First-principles data

Task: estimate the r2SCAN meta-GGA result for Rh3ZnC (rhodium zinc carbide) (Pm-3m, no. 221).
Answer: λ_dip (reflectance) 470 nm and reflectance at the dip 49 %

Task: estimate the r2SCAN meta-GGA result for intermetallic Zn5Ga3 (I-4m2, no. 119).
Answer: λ_dip (reflectance) 570 nm and reflectance at the dip 82 %

Task: estimate the r2SCAN meta-GGA result for Sc4Mg3In (R-3m).
Answer: λ_dip (reflectance) 570 nm and reflectance at the dip 53 %

Task: estimate the r2SCAN meta-GGA result for Y6CN2S3 (C2/m).
Answer: λ_dip (reflectance) 660 nm and reflectance at the dip 11 %